Calculated properties

At the AM05 level, Al2Co5Ti3 [P4/mmm] shows a net magnetization of 0.2 μB/atom. According to HSE06+D3, CAsF5N2OSe2 [P21/c] has a calculated E_g^dir of 3.318 eV.